DFT results

1. Sc4Hf6Co2Ni7 (P-1): r2SCAN net magnetic moment μ 0.08 μB per atom